{"formula": "calcium chloride", "sg": "Fm-3m", "case": "(110) face, 4.7 Å film", "xc": "HSEsol", "electron affinity [eV]": 1.60}
{"formula": "Zn4Si3GeN8", "sg": "P1", "case": "carbon substitutional on nitrogen (site 6 of 8), 1 in 16", "xc": "PBEsol+D3(BJ)", "net spin magnetisation per cell [μ_B]": 1, "maximum local spin moment [μ_B]": 0.534}